| Compound | Case | Functional | Remark | Result |
|---|---|---|---|---|
| Mo-site Mn at the symmetric tilt grain boundary with (112) boundary plane and [11̄0] tilt axis in C11b MoSi₂ | 1 solute atom per 0.82 nm² | r²SCAN | not checked against measurements | energy change on moving the solute from a substitutional site in bulk MoSi₂ to the most stable segregation site -0.23 eV |
| Cl substituting for Si at the coincidence interface of tetragonal MoSi2(110) with N-terminated TiN(111) | one solute atom per 0.71 nm², matched at 4:9 surface cells, rotated by 0.1°, TiN strained by 0.9% and 0.6% | RPBE | not checked against measurements; an idealized interface, with no sites tried inside the TiN | energy change on moving the solute from a substitutional site in bulk MoSi₂ to the most stable segregation site -2.77 eV |
| S substituting for Mo at the coincidence interface of tetragonal MoSi2(110) with Ta-terminated WC-type TaN(0001) | one solute atom per 0.71 nm², matched at 4:9 surface cells, rotated by 0.1°, TaN strained by 2.8% and 2.5% | r²SCAN | not checked against measurements; an idealized interface, with no sites tried inside the TaN; the solute relaxes over 1 Å off that site | energy change on moving the solute from a substitutional site in bulk MoSi₂ to the most stable segregation site -3.50 eV |
| Mo substituting for Si at the metastable form of the coincidence interface of tetragonal MoSi2(110) with O-terminated α-quartz SiO2(0001) | substituting on the most compressed Si site, one antisite atom per 1.59 nm², matched at 9:7 surface cells, rotated by 19°, SiO2 strained by 4.4% and 4% | r²SCAN | not checked against measurements; an idealized interface, with no sites tried inside the SiO2; the partner has distorted; the clean interface may be only metastable; the host has moments that may be an artifact | energy change on moving the solute from a substitutional site in bulk MoSi₂ to the segregation site -1.62 eV |
| Cl substituting for Si at the coincidence interface of tetragonal MoSi2(110) with β-Si3N4(0001) | solute on the most compressed Si site, one per 0.53 nm², 3:1 cell match, 29.9° rotation, Si₃N₄ strain 3.1% and 2.8% | r²SCAN | not checked against measurements; an idealized interface, with no sites tried inside the Si3N4; the solute relaxes over 1 Å off that site | energy change on moving the solute from a substitutional site in bulk MoSi₂ to the segregation site -1.00 eV |
| S substituting for Mo at the coincidence interface of tetragonal MoSi2(110) with Ti(0001) | replacing one Mo atom 0.3 Å from the interface, one solute per 0.71 nm², 4:9 commensurate surface cells, twist angle 0.1°, in-plane strains of 2.8% and 2.5% in Ti | r²SCAN | not checked against measurements; an idealized interface, with no sites tried inside the Ti; the solute relaxes over 1 Å off that site | energy change on moving the solute from a substitutional site in bulk MoSi₂ to the segregation site -3.53 eV |
| S substituting for Si at the coincidence interface of tetragonal MoSi2(110) with Ru(0001) | replacing one Si atom 3.4 Å from the interface, one solute per 1.24 nm², 7:19 commensurate surface cells, twist angle 4.2°, in-plane strains of 1.6% and 1.3% in Ru | r²SCAN | not checked against measurements; an idealized interface, with no sites tried inside the Ru | energy change on moving the solute from a substitutional site in bulk MoSi₂ to the segregation site -0.88 eV |
| S substituting for Mo at the coincidence interface of tetragonal MoSi2(110) with Si-terminated 3C-SiC(111) | one solute atom per 0.71 nm², matched at 4:9 surface cells, rotated by 0.1°, SiC strained by -2% and -2.3% | RPBE | not checked against measurements; an idealized interface, with no sites tried inside the SiC; the solute relaxes over 1 Å off that site | energy change on moving the solute from a substitutional site in bulk MoSi₂ to the most stable segregation site -3.66 eV |